GaNiO₃, slab cut parallel to the (001) plane, ~9 Å thick ({0001} of the parent hexagonal lattice) by GGA-PBEsol → highest spin moment of any atom 1.356 μB
Cs₃Ho₂YSe₆ in C2/m by GGA-PBEsol (remark: not the ground state; doubtful: the cells may be in different spin or electronic states, so their differences needn't come from the stated change) → highest spin moment of any atom 3.787 μB, excess enthalpy over a mechanical mixture of R3̄m HoCsSe₂ and R3̄m YCsSe₂ 0.985 meV atom⁻¹
V₂ZrHf₂Se₁₀ in C2/m, Se-site P (next to 2 Hf and 1 V), 5% P substitution by r2SCAN meta-GGA → highest spin moment of any atom 1.481 μB
neptunium(III) iodide(0001) slab in P6₃/m, d_slab = 6.8 Å by PBEsol+SOC (remark: not the ground state) → highest spin moment of any atom 3.758 μB, magnitude of the largest atomic orbital magnetic moment 4.784 μB
cubic perovskite rubidium trichloromanganate, neutral missing Cl atom, 40 atoms/cell by GGA-PBEsol (remark: doubtful) → highest spin moment of any atom 4.229 μB
ordered BaSe₀.₂₅Te₀.₇₅ in Cmmm, Se-site P, sublattice concentration 1/4 by r2SCAN meta-GGA (remark: doubtful) → highest spin moment of any atom 0.671 μB
Fe4Pd2Pt3 in Fmm2 by HSE06 hybrid DFT (remark: doubtful: the cells may differ in a second way, such as a distortion that only some of them made, so their differences needn't come from the stated change) → highest spin moment of any atom 3.545 μB
SnTiZr, slab cut parallel to the (001) plane, ≈8-Å-thick layer with the outermost Sn substituted by Ga, indices in the ordered crystal's lattice basis by HSE12 → highest spin moment of any atom 1.081 μB
CoSrAsO₆(112̄0) slab in P312, d_slab = 9.7 Å by r²SCAN+rVV10 → highest spin moment of any atom 1.233 μB
RbCrSe2 in P-3m1 by mTASK → highest spin moment of any atom 3.623 μB
copper trifluoride in P6₃22, neutral interstitial O atom, 24 atoms/cell by GGA-PBEsol → highest spin moment of any atom 0.793 μB
OsK₂Cs₂O₄ in C2/m by r2SCAN meta-GGA → highest spin moment of any atom 0.958 μB
SrVZnF6 in P312, (11-20) surface, 5.4 Å film by GGA-PBEsol → highest spin moment of any atom 2.169 μB
RbCl in R3m, S substituting for Cl (site 2 of 2), 1 in 14 by HSE06 hybrid DFT (remark: doubtful: two programs disagree under PBEsol) → highest spin moment of any atom 0.871 μB
manganese(II) fluorosulfate in P3̄, neutral missing S atom, 33 atoms/cell by r2SCAN meta-GGA (remark: doubtful: the result may have an error that comes from the set-up or the analysis) → highest spin moment of any atom 3.018 μB
ScIn2CrO6 in R3 by LDA+U → highest spin moment of any atom 2.831 μB
strontium diiodide in Pbca, I-site Te (3-fold site), sublattice concentration 1/16 by GAM (remark: doubtful: differences from other cells or methods may come from unequal k-meshes, smearings or other settings) → highest spin moment of any atom 0.408 μB
Cr6Rh5Pt in Immm by v2-sregTM (remark: doubtful: the run may have ended in a false, metastable or unconverged electronic or spin state) → highest spin moment of any atom 2.180 μB
TbPtSb in F-43m by r2SCAN meta-GGA → highest spin moment of any atom 5.870 μB
GaSnCsF₆ in P1, neutral F interstitial, 27 atoms/cell by r2SCAN meta-GGA (remark: doubtful: differences from other cells or methods may come from unequal k-meshes, smearings or other settings) → highest spin moment of any atom 0.450 μB
Zn2VO4 in Fd-3m by r2SCAN meta-GGA → highest spin moment of any atom 1.045 μB
FeRbCs₂F₆ in Fm3̄m, neutral missing F atom, 30 atoms/cell by r2SCAN meta-GGA (remark: doubtful: the run may have ended in a false, metastable or unconverged electronic or spin state) → highest spin moment of any atom 4.074 μB
Ga₂MnS₃Te in P1 by SOGGA → highest spin moment of any atom 4.214 μB
H6PNO4 in I-42d, Si substituting for P, 1 in 4 by DD-RSH-CAM (remark: doubtful: the cell's symmetry or starting geometry may have kept it from a lower structure) → highest spin moment of any atom 0.263 μB
CmCl₃ in P6₃/m by MS0 → highest spin moment of any atom 6.619 μB
Ti2Co3Al2 in R3m, (11-20) surface, 6.9 Å film by GGA-PBEsol → highest spin moment of any atom 1.156 μB
MnVCa₂O₇ in Cm by PBEsol+U → highest spin moment of any atom 1.775 μB
CrSr₂BaF₈ in P1̄ by PBEsol+U → highest spin moment of any atom 3.812 μB
alpha-TeVO₄(0 0 1) slab, d_slab = 18.1 Å by r²SCAN+rVV10 → highest spin moment of any atom 0.846 μB
MnRb₂Br₄ in I4/mmm by vdW-DF-C09 → highest spin moment of any atom 4.364 μB
MgVO3 in Cmcm by r²SCAN+rVV10 → highest spin moment of any atom 0.788 μB
Pd₂CrO₆ in C2/m, nanosheet, layer count 3 by HSE06 hybrid DFT → highest spin moment of any atom 1.849 μB